First-principles data

Within MACE-MPA-0 (machine-learned potential), Cu4SiGeS4Te2 (space group Cm) is found to have a shear modulus (Hill average) of 23.32 GPa, a Young's modulus (Hill average) of 61.35 GPa, a highest zone-centre vibration of the computed cell of 422.2 cm⁻¹, an energy of mixing from Cu2GeS2Te and Cu2SiS2Te in the Imm2 structure of 1.985 meV/atom, a Poisson's ratio (Hill average) of 0.315 and a longitudinal speed of sound in a polycrystal of 4.227 km/s.
Within MACE-MPA-0 (machine-learned potential), Li2InAlS2Se2 (space group P1) is found to have a shear modulus (Hill average) of 18.49 GPa, a Young's modulus (Hill average) of 47.33 GPa, a Poisson's ratio (Hill average) of 0.280, a longitudinal speed of sound in a polycrystal of 4.253 km/s, a transverse speed of sound in a polycrystal of 2.350 km/s and an elastic Debye temperature of 272.5 K.
Within SevenNet-l3i5 (machine-learned potential), KAgTe (space group P-62m) is found to have a shear modulus (Hill average) of 9.74 GPa, a Young's modulus (Hill average) of 26.36 GPa, an elastic constant C11 of 45.38 GPa, an elastic constant C12 of 22.47 GPa, an elastic constant C13 of 21.78 GPa and an elastic constant C33 of 46.19 GPa.
tetragonal BaCaGa (space group No. 129) was studied in PET-OMAD-S (machine-learned potential), where its shear modulus (Hill average) equals 14.17 GPa, its Young's modulus (Hill average) equals 34.61 GPa, its elastic constant C11 equals 38.51 GPa, its elastic constant C12 equals 17.57 GPa, its elastic constant C13 equals 12.72 GPa and its elastic constant C33 equals 27.30 GPa.
Within HSE06, GaSiSb (space group P-3m1) is found to have a shear modulus (Hill average) of 41.94 GPa, a Young's modulus (Hill average) of 103.0 GPa, an elastic constant C11 of 119.5 GPa, an elastic constant C12 of 34.74 GPa, an elastic constant C13 of 29.03 GPa and an elastic constant C33 of 144.7 GPa.
monoclinic Ag2ZnSnS3Te (space group No. 8) was studied in MACE-MPA-0+D3(BJ) (machine-learned potential), where its shear modulus (Hill average) equals 11.64 GPa, its Young's modulus (Hill average) equals 32.45 GPa, its Poisson's ratio (Hill average) equals 0.394, its longitudinal speed of sound in a polycrystal equals 3.531 km/s, its transverse speed of sound in a polycrystal equals 1.478 km/s and its elastic Debye temperature equals 171.8 K.
TiIrCdAl (space group F-43m) was studied in rVV10, where its shear modulus (Hill average) equals 27.41 GPa, its Young's modulus (Hill average) equals 77.56 GPa, its elastic constant C11 equals 157.5 GPa, its elastic constant C12 equals 149.2 GPa and its elastic constant C44 equals 72.67 GPa.
InGa2Al3P6 (space group Pmm2) was studied in PET-OMAD-S (machine-learned potential), where its shear modulus (Hill average) equals 39.99 GPa, its Young's modulus (Hill average) equals 102.5 GPa, its Poisson's ratio (Hill average) equals 0.281, its Vickers hardness (empirical estimate) equals 6.039 GPa, its longitudinal speed of sound in a polycrystal equals 6.202 km/s and its transverse speed of sound in a polycrystal equals 3.421 km/s.
tetragonal SrCa2Si (space group No. 123) was studied in PET-OMat-S (machine-learned potential), where its shear modulus (Hill average) equals 11.55 GPa, its Young's modulus (Hill average) equals 29.63 GPa, its elastic constant C11 equals 42.29 GPa, its elastic constant C12 equals 20.94 GPa, its elastic constant C13 equals 15.22 GPa and its elastic constant C33 equals 26.02 GPa.
Within rev-vdW-DF2, trigonal Sn2PtSe6 (space group No. 164) is found to have a shear modulus (Hill average) of 20.30 GPa, a Young's modulus (Hill average) of 52.03 GPa, an elastic constant C11 of 116.5 GPa, an elastic constant C12 of 37.70 GPa, an elastic constant C13 of 24.54 GPa and an elastic constant C33 of 31.50 GPa.
Within PET-MAD-S 1.6+D3(BJ) (machine-learned potential), monoclinic Ra2MgCaSe4 (space group No. 10) is found to have a shear modulus (Hill average) of 24.88 GPa, a Young's modulus (Hill average) of 63.27 GPa, a Poisson's ratio (Hill average) of 0.272, a longitudinal speed of sound in a polycrystal of 3.744 km/s, a transverse speed of sound in a polycrystal of 2.096 km/s and an elastic Debye temperature of 222.3 K.
Within PBEsol, trigonal ScYAlN3 (space group No. 164) is found to have a shear modulus (Hill average) of 122.9 GPa, a Young's modulus (Hill average) of 306.7 GPa, an elastic constant C11 of 371.9 GPa, an elastic constant C12 of 130.6 GPa and an elastic constant C13 of 97.91 GPa.